Calculated properties

Compound, Space group, Case, Method, Result
orthorhombic PdO2F, C222_1, "(010) plane strained biaxially by +3%, remaining dimensions unchanged", DFT (PBEsol), "density of states within about 0.2 eV of the Fermi level 0.543 states/eV per atom; energy relative to the unstrained cell 8.994 meV/atom; mean in-plane stress, positive in tension 3.519 GPa"
rhombohedral Ge3Si4C3, R3m, under 3 GPa, TM, density of states within about 0.2 eV of the Fermi level 0.158 states/eV per atom
tetragonal NbRu3, I4/mmm, same cell size and shape as NbAl3, DFT-LDA, density of states within about 0.2 eV of the Fermi level 1.266 states/eV per atom; mean Fermi velocity 3.779 10⁵ m/s
tetragonal Sc3TaCo4, P4/mmm, -, DFT (PBEsol), density of states within about 0.2 eV of the Fermi level 0.889 states/eV per atom